According to r²SCAN+rVV10, one aluminum atom on an unsupported 1T-phase ZrS2 monolayer with one sulfur vacancy on the upper side (where it lands from above) (remark: the spin state depends on the k-mesh) has a m_Hirshfeld(Al) of 0.41 μ_B and a net spin moment of 1 μ_B.

According to r²SCAN+rVV10, one aluminum atom on an unsupported 1T-phase TiS2 monolayer with one sulfur vacancy on the upper side (where it lands from below) (remark: the spin state depends on the k-mesh) has a m_Hirshfeld(Al) of 0.63 μ_B and a net spin moment of 4.92 μ_B.